DFT results

We ran SevenNet-l3i5 (machine-learned potential) on AgBiF4 in P4/mmm and found that its E_f is -2.00 eV atom⁻¹.

When CrFeMn2Sc2 in C2/m is calculated with vdW-DF-cx (remark: doubtful: it includes the strain energy of another functional's geometry), the E_f is -0.01 eV atom⁻¹.

We ran PBEsol on CuInPt2 in Pmmm and found that its E_f is -0.33 eV atom⁻¹.

We ran OFR2 on Bi2Se2Te in Immm (remark: doubtful: it includes the strain energy of another functional's geometry) and found that its E_f is -0.27 eV atom⁻¹. When Bi2Se2Te (R-3m) is measured, the formation enthalpy is -128 kJ/mol.

We ran rVV10 on CuS3Si in C2/m and found that its E_f is -0.52 eV atom⁻¹.

When N3NbTaV in Amm2 is calculated with vdW-DF-cx (remark: doubtful: it includes the strain energy of another functional's geometry), the E_f is -1.55 eV atom⁻¹.

When PdW4 in Fmmm is calculated with HSE06, the E_f is 0.08 eV atom⁻¹.

When PtW4 in R-3m is calculated with LDA (remark: doubtful: it includes the strain energy of another functional's geometry), the E_f is 0.16 eV atom⁻¹.

We ran r2SCAN on BrClI2Rb2 in Cm (m/n superlattice, m = 1, n = 1) and found that its E_f is -1.51 eV atom⁻¹.

We ran r²SCAN+rVV10 on Mo3Ti in Fm-3m and found that its E_f is -0.11 eV atom⁻¹.

We ran PBEsol on AlAsIn3P3 in Amm2 and found that its E_f is -0.28 eV atom⁻¹.

We ran PBEsol on HfN2TiZr2 in Amm2 and found that its E_f is -1.36 eV atom⁻¹.

We ran PBEsol on Ge4Se3Te in Cmmm and found that its E_f is -0.19 eV atom⁻¹.

When Ge3S2Se2Sn in Cmmm is calculated with HSE06, the E_f is -0.16 eV atom⁻¹.

We ran HSE06 on AlCuIrZr in F-43m and found that its E_f is -0.75 eV atom⁻¹.

We ran LDA on MoNZr in Pmn21 (remark: doubtful: it includes the strain energy of another functional's geometry) and found that its E_f is -1.07 eV atom⁻¹.

We ran HSE06 on Zr2AuAg in P4/mmm (remark: doubtful: it includes the strain energy of another functional's geometry) and found that its E_f is -0.18 eV atom⁻¹.

We ran LDA on K2LiOCl in P4/mmm and found that its E_f is -1.79 eV atom⁻¹.

We ran vdW-DF3-opt2 on Hg2PbS6Sn3 in P-31m and found that its E_f is -0.38 eV atom⁻¹.

We ran optB88-vdW on CuMo2Ti3 in P4/mmm and found that its E_f is -0.13 eV atom⁻¹.

When Mg5O2Te3 in I-4m2 is calculated with rMS-RPBEl, the E_f is -1.33 eV atom⁻¹.

We ran HSE06 on GeSiTa in I4mm and found that its E_f is -0.32 eV atom⁻¹.

When SrAgZn2Sn in Imm2 is calculated with HSE06, the E_f is -0.27 eV atom⁻¹.

We ran LDA on BaPbSr2Te4 in P2/m (remark: doubtful: it includes the strain energy of another functional's geometry) and found that its E_f is -1.37 eV atom⁻¹.